Computed values

B2Ti [#191], Mn-for-Ti substitution (Mn(Ti)) by RPBE on r2SCAN geometries -> magnetic moment on the Mn atom 2.67 Bohr magnetons